Calculated properties

gaseous InBr2, name: indium dibromide; ωB97X-D3(BJ); zero-point energy 0.035 eV